compound, space group, case, theory, remark, result
tetragonal ZnMnSn, "P4/nmm, No. 129", -, PET-OMat-S (machine-learned potential), not the ground state; without LO-TO splitting, top optical phonon 218 cm⁻¹
tetragonal TiW2Sb, "P42/mmc, No. 131", -, SevenNet-0 (machine-learned potential), -, bulk modulus 218 GPa
hexagonal LiBaBi, "P63/mmc, No. 194", -, PET-MAD-S 1.6 (machine-learned potential), -, elastic constant C44 22.07 GPa; Poisson's ratio (Hill average) 0.179; longitudinal speed of sound in a polycrystal 3.014 km/s; transverse speed of sound in a polycrystal 1.885 km/s; elastic Debye temperature 191.2 K
Heusler Co2MnSb, Fm-3m, at 3 GPa, CHGNet 0.3.0 (machine-learned potential), -, volume 13.3 Å³ per atom